Simulation summary

r²SCAN gives zirconium at the (112̄3)[11̄00] symmetric tilt grain boundary in hcp ruthenium (Ru substitutional site, 2.6 Å off the boundary plane, 1 solute/0.83 nm²) (remark: this method missed its lab check) a segregation energy from a substitutional site in bulk Ru (negative if bound) of -0.27 eV.